{"formula": "MoWAl", "sg": "I4mm", "xc": "AM05", "electronic DOS in a window of about ±0.2 eV centered on the Fermi energy [states/eV per atom]": 0.772, "⟨vF⟩ [10⁵ m/s]": 3.504}